According to r2SCAN+rVV10, a neutral As atom on Sb's site in AlSb(110) clean surface (1.61 nm² cell) has a mean length of the As atom's bonds to the host (in the top atomic layer) of 2.45 Å, a mean length of the As atom's bonds to the host (in the second atomic layer) of 2.50 Å, a mean length of the As atom's bonds to the host (in the third atomic layer) of 2.52 Å, a mean length of the As atom's bonds to the host (in the fourth atomic layer) of 2.50 Å and a mean length of the As atom's bonds to the host (in the sixth atomic layer) of 2.50 Å.